Calculations on Mo2SSe2Te (R3m, #160) with r²SCAN+D3(BJ)-ATM yield an energy of formation of -0.7 eV/atom.
Calculations on ZnCa3N2O (P4/mmm, #123) with HSE06 hybrid DFT yield a theoretical band gap of 1.5 eV.
Calculations on Cd4AsPAt2 (I-4, #82) with HSE06 hybrid DFT yield a volume of 35 Å³/atom.
Calculations on mercury(II) metavanadate (C2/m, #12) with PET-OMat-S (machine-learned potential) yield a bulk modulus of 42 GPa.
Calculations on RhLa2 (R-3m, #166) with DFT (PBEsol) (remark: doubtful: it relaxed to a cell whose proportions differ from the given one's by over 8%) yield a volume of 29 Å³/atom.
With PBEsol+D3(BJ), we obtain for SnLi2Cs2O4 (C2/m, #12) a hole mass (harmonic mean over directions) of 1.706 m_e.
With OFR2, we obtain for MgCd2ZnSe4 (P3m1) (remark: doubtful: it includes the strain energy of another functional's geometry) an energy of formation of -0.8 eV/atom.
Calculations on TiCu4Te4 (I-42m, #121) (-0.75% [110] uniaxial strain) with HSE06 hybrid DFT yield a theoretical band gap of 1.6 eV.